Calculated properties

| Compound | System | Method | Remark | C 1s BE (vs. E_vac of the adsorbate-free surface, one-point calibration to experiment) [eV] |
|---|---|---|---|---|
| OH-terminated α-cristobalite SiO2(101) bearing 4.9 single Si–OH groups per square nanometer | C atom (in C2H6NSb; bonded to 3 H and N; one of 2 alike) of the adsorbed product of the step O-Sb(NMe2)2* + H → O-Sb(NMe2)* + HNMe2 (earlier: Sb(NMe2)3 binds at O-H and loses NMe2 as HNMe2), coverage 0.61 per nm² | PBEsol ΔSCF on r²SCAN+rVV10 geometries | its lab check passed, but had no case like this; the product may have lower forms; less sure, as electrons probably drifted into a level that the hole pulls down | 290.96 |